Simulation summary

formula & symmetry & system & theory & formation energy [eV] \\
\hline
Al2Ga6P5Sb3 & R3m, #160 & neutral antisite Ga on the Al sublattice (site 2 of 2), 48-atom cell, from the pure elements & PET-OMAD-S (machine-learned potential) & 0.01 \\
Sc3C2Sb & P63/mmc & neutral Sc vacancy (6-fold site), 36-atom cell, from the pure elements & r2SCAN+rVV10 & 8.89 \\